Simulation summary

HSEsol gives Ir substituting for Pd in PdTe2 in P-3m1 (11.1% Ir) a density of states within about 0.4 eV of the Fermi level of 0.364 states/eV per atom.

DFT (PBEsol) gives Pb6SSe3Te2 in C2/m a shear modulus (Hill average) of 28.17 GPa, a Young's modulus (Hill average) of 71.20 GPa and a Poisson's ratio (Hill average) of 0.264.